Formula	Symmetry	System	Functional	Remark	Result
amorphous In-Ga-Zn-O (In:Ga:Zn = 1:3:6)	-	Zn atom (bonded to 5 O; 3.29 Å from the defect) at an O vacancy holding one H (charge +1; as H on metal; the missing O was bonded to 1 In, 1 Ga and 1 Zn; nearest metals Ga at 2.0 Å, Zn at 2.3 Å, In at 2.7 Å, Zn at 3.3 Å and Zn at 3.5 Å)	HSE06 on r2SCAN geometries	such values missed their lab check; a learned potential made the glass; includes a lasting rearrangement of the glass; the sign means little, as η is near 1	C_Q(⁶⁷Zn) 13.7 MHz
cubic InAs	F-43m	interstitial Li atom, 1E20 defects/cc, defect charge +1, free-carrier scattering off	HSE06 (partly with r2SCAN force constants) + T-matrix and Boltzmann transport	the same calculation in r2SCAN missed its lab check on dopants that give free carriers; the defect's scattering is probably a little low	lattice thermal conductivity reduction at room temperature 17 %; Δ(1/κ) at room temperature 7.5 m K/kW
amorphous SiO2 with 4.1×10¹⁴ OH/cm²	-	reaction [C2H3O2]* + HfCp2Me2 → Me* + [C2H3O2]Hf(C5H5)2Me (HfCp2Me2 = bis(cyclopentadienyl)dimethylhafnium) at a full inhibitor layer of acetic acid (bound by AcOH + OH* → C2H3O2* + H2O; 3.4 per nm²), slab cell with a surface area of 1.45 nm²	ωB97M-V//r2SCAN+rVV10	not checked against measurements; one patch of a glass that a learned potential made; the slab has a lower form	ΔEr for forming the adsorbed products from the non-interacting reactants -1.70 eV
a free-standing (-111) film of 6 cation layers cut from monoclinic (P21/c) HfO2	-	bare, doped with 1 Si for Hf per 44 Å² cell, dopants in the middle layers	one-shot HSE06 on r2SCAN+rVV10 orbitals and geometries	not checked against measurements	energy of solution of silicon from α-cristobalite, releasing monoclinic HfO2 2.338 eV per Si
gaseous NiCl2(cod)	-	name: dichloro(1,5-cyclooctadiene)nickel	ωB97M-V//ωB97X-D3(BJ)	spin-contaminated	cation energy change on optimisation from the neutral molecule's geometry (cation isomerises) -0.86 eV
wz-CoO(0001) with 5.7 bridging OH nm⁻², as a model of the native oxide on cobalt	-	reaction MoCl5 → MoCl4* + Cl* at a full inhibitor layer of acetylacetone (enol) (bound by Hacac + OH* → C5H7O2* + H2O; 2.8 per nm²), less one molecule per cell,, supercell area 1.40 nm², p_gas = 10 Pa	transition-state theory on r2SCAN+rVV10	not checked against measurements; with estimated vibrations	log10(A / s⁻¹) for the reaction from the adsorbed state at 400 °C 13.2; log10 k_fwd (k_fwd in s⁻¹, adsorbed reactant) at 400 °C 4.1
Sb substituting for Si at the Σ5 (210)[001] symmetric tilt grain boundary in fluorite NiSi2	-	solute coverage of one atom per 1.30 nm²	DFT (r2SCAN)	not checked against measurements; the cut leaves faces that lie above the crystal's plain ones	change in ideal work of separation per segregant atom, Rice-Wang thermodynamic model, segregant at its most favourable site on either fracture surface (negative if embrittling) -1.46 eV; ΔW_sep (solute at its lowest-energy fracture-surface site) -0.18 J m-2; surface segregation energy from a substitutional site in bulk NiSi2, solute at its most stable site on either fracture surface (negative if bound) -2.96 eV
wurtzite-type Al0.75Sc0.25N with gallium substituted on 16.7% of the cation sites	-	unstressed, disorder represented by a single Al28Sc12Ga8N48 quasirandom cell	DFT (PBEsol)	the same calculation in r2SCAN+rVV10 missed its lab check	ε∞ perpendicular to c 5.40; high-frequency dielectric constant parallel to the c axis 5.66
wurtzite ZnO(0001), hydroxylated at 5.6 bridging OH per nm², with F substituted for 3.7 OH per nm²	-	removal of one surface atom as ZnF2(g), A = 1.08 nm² per surface cell	RPBE//r2SCAN+rVV10	not checked against measurements; an upper bound; the polar slab has an unscreened field	removal energy at the easiest site found, with any ligands taken from the surface 2.69 eV
isolated system of one neutral chromium atom and one neutral tellurium atom	-	energies in the center-of-mass system, collision at zero impact parameter, lowest state found	scalar-relativistic MP2	not checked against measurements	distance of closest approach at 1 eV 1.933 Å; distance of closest approach at 3 eV 1.837 Å; distance of closest approach at 10 eV 1.645 Å; distance of closest approach at 30 eV 1.409 Å; distance of closest approach at 100 eV 1.123 Å
Ga2O3 in the amorphous state	-	Ga atom (bonded to 5 O; 3.43 Å from the defect) at interstitial H (charge +1; as a hydroxyl; nearest metals Ga at 2.4 Å, Ga at 2.6 Å, Ga at 2.6 Å, Ga at 3.1 Å and Ga at 3.4 Å)	HSE06 on r2SCAN geometries	such values missed their lab check; a learned potential made the glass; includes a lasting rearrangement of the glass	⁷¹Ga quadrupole coupling constant (C_Q) -14.0 MHz
gaseous W(NtBu)	-	name: (tert-butylimido)tungsten	ωB97X-D3(BJ)	-	vibrational zero-point energy 3.461 eV